DFT results

According to r²SCAN, a freestanding (100) thin film (t = 3.06 nm) of RuSi [Pm-3m] (21 atomic planes, both outermost planes Si, [010] transport at 300 K) (remark: not checked against measurements) has a width-normalized ballistic conductance at ΔE<sub>F</sub> = -0.2 eV of 20.6 G₀/nm, a width-normalized ballistic conductance at ΔE<sub>F</sub> = -0.1 eV of 20.2 G₀/nm, a width-normalized ballistic conductance at ΔE<sub>F</sub> = +0.1 eV of 17.9 G₀/nm and a width-normalized ballistic conductance at ΔE<sub>F</sub> = +0.2 eV of 17.2 G₀/nm.
At the HSE06-D3(BJ)//r2SCAN+rVV10 level, the etch step (*Ge)GeHCl2 + HCl(g) → *GeH + GeHCl3(g) (HCl breaking the last Ge-Ge back bond) on Ge(111) surface with each topmost Ge atom bonded to one H atom (A<sub>cell</sub> = 1.25 nm²) (remark: not checked against measurements) shows a pre-reaction adsorption energy (negative = favorable) of -0.27 eV, a relative energy of the separated products (separated reactants = 0) of 0.36 eV, a reaction energy before product desorption (relative to isolated reactants) of -0.06 eV and a desorption energy of the gas-phase product of 0.42 eV.
According to HSE06, the vacancy–aluminum complex (v<sub>O</sub>–Al<sub>Ge</sub>) in hexagonal GeO<sub>2</sub> (lowest-energy structure taken separately for each charge) (remark: the pair may not be bound; the supercell may bias an open shell's anisotropy; not checked against measurements) has a (0/-1) charge transition level above the VBM at -1.5% hydrostatic volume change of 3.601 eV, a (0/-1) charge transition level above the VBM at +1.5% hydrostatic volume change of 3.632 eV, a CTL (0/-1) referenced to the valence band edge, -2% in-plane biaxial strain on (001) of 3.589 eV, a CTL (0/-1) referenced to the valence band edge, +2% in-plane biaxial strain on (001) of 3.631 eV, a defect level E(0/-1) − E<sub>v</sub> in the most stable orientation, uniaxially stressed along [100] to -1% strain of 3.635 eV and a defect level E(0/-1) − E<sub>v</sub> in the most stable orientation, uniaxially stressed along [100] to +1% strain of 3.636 eV.
According to r²SCAN, a Zn atom (bonded to 4 O; 2.43 Å from the defect) at interstitial H (charge -1; as a hydroxyl; nearest metals Zn at 2.4 Å, Zn at 2.4 Å, In at 2.6 Å, In at 2.7 Å and Ga at 3.1 Å) in amorphous In-Ga-Zn oxide (In:Ga:Zn = 5:1:6) (remark: not checked against measurements; a learned potential made the glass; it may ionize in a larger cell; metals trap two of the electrons, and in HSE06 such forms are almost never as stable as charge +1; without the cell's charged background, about 0.2 eV higher per unit of positive charge; with the core hole its sign may differ) has an initial-state ΔBE(Zn 1s) vs. the Zn mean in the defect-free film of -0.22 eV and an initial-state contribution to the Zn 1s binding energy shift, referenced to the same atom with no defect present of -0.34 eV.
According to HSE06, Mn on Ga's site next to interstitial H in wurtzite GaN [P63mc] (charge +1, spin 2, about Cs symmetry, nucleus: H with 1 N at 1.01 Å and 1 Mn at 1.94 Å, part of the defect, 1.94 Å from the atom with the most spin) has an eigenvalue of A(¹H) closest to zero of -19.1 MHz, a ¹H A-tensor principal component of second-largest magnitude of -19.2 MHz and a strongest principal component of the ¹H hyperfine interaction of 20.3 MHz.
According to rev-vdW-DF2, an ordered monolayer of the phosphonic acid C11H25O4P (R-PO(OH)2 → RPO3H* + ½ H2, R = 11-hydroxyundecyl) on bare Rh(111) substrate (coverage 3.22 molecules nm⁻², 1 per surface cell) (remark: this kind of calculation missed its lab check; such tilts were far too large) has an inclination of the molecular tails to the surface normal of 53 degrees.
At the r²SCAN level, Ga on Si's site next to a vacancy of Si in 4H-SiC [P63mc] (on the hexagonal site of Si and the quasi-cubic site of Si, net spin 3 μB at charge -2 and 2 μB at charge -3) (remark: the spin is unsure; the pair isn't bound at some charges; such barriers missed their lab check, and real ones can be far lower) shows a Marcus-theory energy barrier to electron capture, initial charge -2 of 0.00 eV.
At the HSE06 ΔSCF on r2SCAN geometries level, the copper–lanthanum complex (Cu<sub>i</sub>–La<sub>Hf</sub>) in monoclinic HfO<sub>2</sub> (charge -2, atom: Cu with 3 O at 1.94 to 2.44 Å and 4 Hf at 2.56 to 2.80 Å, part of the defect) (remark: such values missed their lab check, which had only other elements) shows a Cu 2p core-level binding energy shift relative to substitutional Cu on the Hf site in charge state -3 of 2.29 eV.